Simulation summary

crystal & space group & case & method & remark & result \\
\hline
gas-phase abstraction Ir(EtCp)(chd) + OH → Ir(cyclo[C(CHCH3)CHCHCHCH])(chd) + H2O & - & chd: 1,3-cyclohexadiene & ωB97M-V//ωB97X-D3(BJ) & this method missed its lab check on transition metals' reaction enthalpies & reaction enthalpy at 298 K -110.8 kJ/mol; Gibbs energy of reaction at 100 °C and 1 bar -117.6 kJ/mol; Gibbs energy of reaction at 200 °C and 1 bar -119.3 kJ/mol; Gibbs energy of reaction at 300 °C and 1 bar -121.0 kJ/mol; Gibbs energy of reaction at 400 °C and 1 bar -122.7 kJ/mol \\
diamond (C) & - & substitutional oxygen (O(C)), charge +2, no free-carrier scattering, 1e20 defects/cm³ & PBEsol (partly with r2SCAN force constants) + T-matrix and Boltzmann transport & the same calculation in r2SCAN missed its lab check on dopants that give free carriers; from a small supercell, whose images affect the defect strongly & reduction of the lattice thermal conductivity at 300 K 66 %; added thermal resistivity at 300 K 0.84 m K/kW \\
NbNiAs & Pnma & r2SCAN structure, axes b < a < c & LAK & - & product ρλ of resistivity and mean free path (constant mean free path, along a) 47.5 ×10⁻¹⁶ Ω m²; product ρλ of resistivity and mean free path (constant mean free path, along b) 51.2 ×10⁻¹⁶ Ω m²; product ρλ of resistivity and mean free path (constant mean free path, along c) 46.6 ×10⁻¹⁶ Ω m²; product ρλ of resistivity and mean free path (constant mean free path, from the conductivity's mean over directions) 48.3 ×10⁻¹⁶ Ω m² \\
V_O–La_Hf defect associate at the (011) wall between head-to-tail 90° domains in polar Pca2₁ Hf0.5Zr0.5O2 & - & a twin that exchanges b and c, by the operation (a,c,b), cations ordered in planes that alternate along a, charge +1, defect at (0, 0, 0) and (0.25, -0.25, -0.25) of the non-polar parent's cell, 3-fold O site, one defect per 75 Å² of wall & HSE06 on r2SCAN+rVV10 geometries & not checked against measurements; the periodic cell distorts the wall's potential step; uncorrected for its images' field, which can attract the wall & size of its energy difference between the two domains 0.002 eV \\
tetragonal Hf2Ni & I4/mcm & - & r2SCAN + Boltzmann transport with electron-phonon scattering & this method missed its lab check & phonon-limited resistivity at 295 K (along a) 120 μΩ cm; phonon-limited resistivity at 295 K (along c) 76.4 μΩ cm; phonon-limited resistivity at 295 K (from the conductivity's mean over directions) 101 μΩ cm; electron mean free path at 295 K, as ρλ over the phonon-limited resistivity 2.83 nm \\
TaP & I41md & free-standing 0.65 nm thick (112) film, 6 atomic layers, unlike faces with the top one Ta-terminated, 300 K, current along [1-10] & PBEsol + non-self-consistent spin-orbit coupling on rescaled r2SCAN geometries & not checked against measurements; functionals differ widely on its moments & ballistic conductance per width (Fermi level shifted by -0.2 eV) 2.92 G₀/nm; ballistic conductance per width (Fermi level shifted by -0.1 eV) 3.63 G₀/nm; ballistic conductance per width (Fermi level shifted by +0.1 eV) 2.86 G₀/nm; ballistic conductance per width (Fermi level shifted by +0.2 eV) 3.09 G₀/nm \\
clean W(110) & - & reaction [C2H3O2]* + WCl5 → Cl* + [C2H3O2]WCl4* at a full inhibitor layer of acetic acid (bound by AcOH → C2H3O2* + ½ H2; 7.4 per nm²), 1.48 nm² cell, gas at 10 Pa & transition-state theory on r2SCAN+rVV10 & not checked against measurements; from a constrained structure, not a true saddle; the adsorbed precursor is ionized, so this holds only at about one per cell; the final products' energy is unknown; with estimated vibrations & log10 of the net rate per site in s⁻¹, ignoring competing reactions (250 °C) -27.8; log10 of the net rate per site in s⁻¹, ignoring competing reactions (400 °C) -21.7; log10 of the net rate per site in s⁻¹, ignoring competing reactions (550 °C) -17.9 \\
amorphous In-Zn mixed oxide with a molar In-to-Zn ratio of 5:1 & - & In atom (neighbours O at 2.05, 2.23, 2.27 and 2.30 Å; nearest metal In at 3.10 Å; 1.74 Å from the defect) with the most spin in its sphere at an O vacancy (charge +1; the missing O was bonded to 3 In and 1 Zn; nearest metals In at 1.7 Å, Zn at 2.4 Å, In at 2.7 Å, In at 2.9 Å and In at 2.9 Å) & HSE06 on r2SCAN geometries & a learned potential made the glass; it may ionize in a larger cell; this form is never the stable one in HSE06 & net s spin on the atom (in its PAW sphere) 0.150 electrons; net p spin on the atom (in its PAW sphere) 0.049 electrons; net d spin on the atom (in its PAW sphere) 0.001 electrons \\
m-HfO2 & - & carbon on the oxygen site next to carbon on the oxygen site (C(O)–C(O)), charge -1, spin 1/2, on the O site with 4 Hf at a mean 2.20 Å and the O site with 3 Hf at a mean 2.08 Å, about C1 symmetry, nucleus: Hf with 5 O at 2.03 to 2.46 Å and 2 C at 2.12 to 2.17 Å, 2.17 Å from the atom with the most spin & r2SCAN on HSE06 geometries & - & net spin on the atom (in its Voronoi cell) 0.013 electrons \\
gaseous GaH2(NH3)⁻ & - & singlet, in loosely held pieces, anion of: amminedihydridogallium & ωB97X-D3(BJ) & - & shortest Ga-H distance 1.711 Å; Ga-N distance 3.130 Å \\
WF6 & Pnma & - & r2SCAN+rVV10//rev-vdW-DF2 & not checked against measurements; has imaginary modes & harmonic free energy of formation at 200 °C (from solid W and F2 gas at 1 bar) -2.584 eV/atom; harmonic free energy of formation at 300 °C (from solid W and F2 gas at 1 bar) -2.523 eV/atom; harmonic free energy of formation at 400 °C (from solid W and F2 gas at 1 bar) -2.462 eV/atom \\
otherwise H-covered GaN(0001), strained by +3.0% in its plane & - & reaction CH3* + H* → CH4(g) (recombinative desorption) at two neighbouring top atoms (Ga-CH3 and Ga-H), H on three top atoms in four, 1.11 nm² cell & RPBE//r2SCAN+rVV10 & not checked against measurements & reaction energy (to the separated products) 1.31 eV; reaction energy (to the adsorbed products, before desorption) 1.48 eV; desorption energy of the gaseous product -0.17 eV \\
free pair of neutral yttrium and tantalum atoms & - & lowest electronic state found, the interaction energy over the bare nuclei's repulsion & scalar-relativistic r2SCAN & not checked against measurements; lacks spin-orbit coupling, which matters here & screening function (1.1 Å apart) 0.00371; screening function (1.2 Å apart) 0.00257; screening function (1.3 Å apart) 0.00178; screening function (1.4 Å apart) 0.00119; screening function (1.5 Å apart) 0.000769; screening function (1.6 Å apart) 0.000471 \\
amorphous Ga-Zn oxide (Ga:Zn = 5:1) & - & O atom (bonded to 3 Ga; 3.59 Å from the defect) at interstitial H (charge -1; as a hydroxyl; nearest metals Zn at 2.4 Å, Ga at 2.4 Å, Ga at 2.9 Å, Ga at 3.1 Å and Ga at 3.6 Å) & DFT (r2SCAN) & not checked against measurements; a learned potential made the glass; metals trap two of the electrons, and in HSE06 such forms are almost never as stable as charge +1; includes a lasting rearrangement of the glass; without the cell's charged background, about 0.2 eV higher per unit of positive charge; with the core hole its sign may differ & initial-state O 1s binding-energy shift (relative to its element's mean in the defect-free film) 0.40 eV; initial-state O 1s binding-energy shift (relative to the same atom without the defect) -0.03 eV \\
interstitial H in a non-crystalline In-Ga-Zn mixed oxide (In:Ga:Zn = 3:1:1 by moles of metal) & - & 168-atom sample no. 7 & HSE06 (relaxed in HSE06) + transition-state theory with r2SCAN prefactors & a learned potential made the glass; the activation energy is too high, to judge by measurements & activation energy of the defect's diffusivity (charge +1, 100 to 400 °C) 1.22 eV; log10 of the diffusivity's Arrhenius prefactor in cm²/s (charge +1, 100 to 400 °C) -1.3 \\
Σ59 (3 3 10)[1-10] symmetric tilt grain boundary in bcc Mo & - & - & DFT (r2SCAN) & not checked against measurements & work of separation 4.46 J/m² \\
the gas-phase dissociative electron attachment e⁻ + ZnF(acac) → ZnF + acac⁻ & - & acac: acetylacetonato & PBE0-D3(BJ)//ωB97X-D3(BJ) & not checked against measurements & thermochemical threshold energy at 0 K 1.29 eV \\
gas-phase reaction [In(SH)3]2 → 2 In(SH)3 & - & - & PBE0-D3(BJ) & not checked against measurements & dissociation enthalpy at 298 K 119.5 kJ/mol; reaction entropy at 298 K and 1 bar 166 J/(mol K) \\
single Cu atom on freestanding 1H-phase TaS2 monolayer with two S vacancies on opposite faces at nearest sites & - & - & rev-vdW-DF2 & not checked against measurements & barrier to pass through the sheet from where it lands 0.90 eV \\
gaseous Fe(CO) & - & name: carbonyliron & r2SCAN-D4//ωB97X-D3(BJ) & not checked against measurements; a ground state's spin is unsure; the neutral has a lower form & vertical ionization energy 6.99 eV; vertical electron affinity 0.74 eV; adiabatic electron affinity 0.89 eV \\
dissociative electron attachment to gas-phase BeF2 yielding BeF⁻ + F & - & - & r2SCAN-D4//ωB97X-D3(BJ) & not checked against measurements & thermochemical threshold energy at 0 K 6.09 eV \\
Zn interstitial in a-W2N & - & relaxed from the largest voids, mean over sites & PBEsol on r2SCAN geometries & not checked against measurements; a learned potential made the glass & solution energy (against bulk Zn) 0.44 eV \\
gas-phase reaction Zr(MeCp)(NMe2)3 → Zr(MeCp)(NMe2)2 + NMe2 & - & - & a collision-limit estimate on ωB97M-V//PBE0-D3(BJ) & not checked against measurements & log10 of an upper bound on the high-pressure rate constant in s⁻¹ (200 °C) -18.1; log10 of an upper bound on the high-pressure rate constant in s⁻¹ (300 °C) -11.5; log10 of an upper bound on the high-pressure rate constant in s⁻¹ (400 °C) -6.8 \\
amorphous Ta2O5 with 4.7×10¹⁴ OH/cm² & - & reaction O-H* + AlMe2Cl → O-AlMeCl* + CH4 (first ligand exchange), 1.27 nm² cell & r2SCAN+rVV10 & this method missed its lab check on barriers; one patch of a glass that a learned potential made; other bonds change too & activation barrier (from the adsorbed state) 0.64 eV \\